Computed values

1. two-step (AB) thermal ALD of Mo on single-crystal Mo(321), A = MoO2Cl2, B = H2O, doses: 10 Pa for 2 s then 100 Pa for 10 s, with 5 s purges: a mean-field microkinetic model on rev-vdW-DF2 (worse than guessing on published processes) (remark: this model missed its lab check; every site acts as a step edge in the model; saturation is unsure, as dense layers rebuild the surface; no growth of Mo, with solid MoO2 favoured; that may be false, as this functional puts deposition too far uphill) net Mo growth per cycle (100 °C) 0.00 atoms/nm², net Mo growth per cycle (200 °C) 0.00 atoms/nm², net Mo growth per cycle (300 °C) 0.00 atoms/nm², net Mo growth per cycle (400 °C) 0.00 atoms/nm²
2. α-cristobalite SiO2(101) with 4.9 single Si-OH groups per nm², reaction O-Hf(NEtMe)3* + H2Se → O-Hf(NEtMe)2(SeH)* + HNEtMe (co-reactant's ligand exchange; following O-H* + Hf(NEtMe)4 → O-Hf(NEtMe)3* + HNEtMe; the grafted Hf is bonded to one O and one OH of the surface), surface cell area 1.63 nm²: transition-state theory on ωB97M-V//r²SCAN+rVV10 (remark: r2SCAN+rVV10 missed its lab check on barriers; a lower path may exist) log10 of the rate of crossing the barrier in s⁻¹ (from the gas at 1 Torr, per free site, 100 °C) -2.7, log10 of the rate of crossing the barrier in s⁻¹ (from the gas at 1 Torr, per free site, 200 °C) -1.8, log10 of the rate of crossing the barrier in s⁻¹ (from the gas at 1 Torr, per free site, 300 °C) -1.1, log10 of the rate of crossing the barrier in s⁻¹ (from the gas at 1 Torr, per free site, 400 °C) -0.6, log10 of the rate constant of crossing the barrier in s⁻¹ (from the adsorbed state, 100 °C) 2.4, log10 of the rate constant of crossing the barrier in s⁻¹ (from the adsorbed state, 200 °C) 4.4
3. hydroxylated monoclinic HfO2(-111) surface (2.3 terminal OH/nm², 2.3 bridging OH/nm²), Cl atom (bonded to Si; one of 3 alike) of intact adsorbed Si2Cl6, at a coverage of 0.76/nm²: PBEsol ΔSCF on r²SCAN+rVV10 geometries (remark: not checked against measurements; partly dissociated, with a bond stretched by over 18%; at best metastable, as a reacted form is lower) core-level Cl 2p3/2 binding-energy shift (relative to Cl bonded to Si in gaseous Si2Cl6) -1.94 eV
4. trigonal Ta2C (P-3m1), vacancy-mediated Ni diffusion, Ta-site substitutional–vacancy pair, vacancy also on the Ta site: RPBE on r²SCAN geometries (remark: the same calculation in r2SCAN missed its lab check) activation energy of diffusion at a fixed vacancy concentration 2.35 eV
5. zinc-blende Ge0.5Si0.5, Mn(i) center, Δμ_i = 0 for all elements, relative to the elemental phases: hybrid DFT (HSE06) (remark: a lower state may be missing; a hybrid suits this metal reservoir poorly; not checked against measurements) formation energy with Fermi level in mid gap 1.56 eV, most stable charge with Fermi level in mid gap 1 e, formation energy with Fermi level at valence band top (charge +2) 0.63 eV, formation energy with Fermi level at valence band top (charge +1) 1.01 eV, formation energy with Fermi level at valence band top (charge 0) 1.96 eV
6. amorphous In-Ga-Zn-O (In:Ga:Zn = 1:3:2), 14 O atoms (those within 4 Å of the defect) at an O vacancy holding one H (charge -1; as H on metal; the missing O was bonded to 2 In and 1 Ga; nearest metals In at 1.4 Å, In at 1.8 Å, Ga at 2.3 Å, Zn at 3.4 Å and Zn at 3.4 Å): DFT (r2SCAN) (remark: not checked against measurements; a learned potential made the glass; metals trap two of the electrons, and in HSE06 such forms are almost never as stable as charge +1; without the cell's charged background, about 0.2 eV higher per unit of positive charge) mean initial-state O 1s binding-energy shift (relative to the same atoms without the defect) 0.01 eV
7. a-Si3N4 with an areal density of 4.3 per nm² for NH2 and 4.3 per nm² for NH, reaction N-H* + IiPr → N* and (IiPr·H)* (IiPr = 1,3-diisopropylimidazol-2-ylidene), cell footprint 2.33 nm², gas pressure set to 10 Pa: transition-state theory on r²SCAN+rVV10 (remark: this method missed its lab check on sticking probabilities; its edge-sharing tetrahedra may be unusually reactive; one patch of a glass that a learned potential made; the slab has a lower form) Arrhenius activation energy of the reaction from the adsorbed state (250 °C) 0.37 eV, log10 of the prefactor of the reaction from the adsorbed state in s⁻¹ (250 °C) 12.3, log10 of the rate constant of the reaction from the adsorbed state in s⁻¹ (250 °C) 8.7, log10 of the reverse rate constant in s⁻¹ (250 °C) 12.1, log10 of the forward rate per site in s⁻¹, ignoring the reverse reaction (250 °C) 4.2
8. aqueous conversion of [Cu(SO3)(H2O)3] (square pyramidal, doublet, ligand bound by 2 O) to [Cu(SO3)(H2O)2] (square planar, doublet, ligand bound by 2 O), balanced by liquid water; ligand, in any protonation state: sulfite: LC-ωPBE-D3(BJ)/SMD//B3LYP-D4 with no outer waters (remark: not checked against measurements) standard Gibbs energy change at 25 °C 2.1 kJ/mol